Computed values

- lead cadmium tin selenide PbCdSn$_{2}$Se$_{4}$ (space group P$\bar{1}$), neutral vacant Se site (next to 1 Cd, 2 Pb and 3 Sn), vs. pure elements, 32 atoms/cell: LDA (remark: doubtful: it includes the strain energy of another functional's geometry) formation energy E$_{f}$ 2.44 eV
- MnHgSe2 (space group P63/mmc), neutral Hg vacancy, 32-atom cell, from the pure elements: mBEEF (remark: doubtful: it includes the strain energy of another functional's geometry) formation energy E$_{f}$ 0.03 eV
- V12Ga3Sn (space group Pmmm), neutral V-on-Ga antisite (site 1 of 2), 32-atom cell, from the pure elements: SevenNet-0 (machine-learned potential) formation energy E$_{f}$ 0.63 eV
- Mn$_{6}$BGe$_{2}$ (space group P31m), neutral vacant Ge site, vs. pure elements, 27 atoms/cell: HSE06 (remark: doubtful: it includes the strain energy of another functional's geometry) formation energy E$_{f}$ 1.19 eV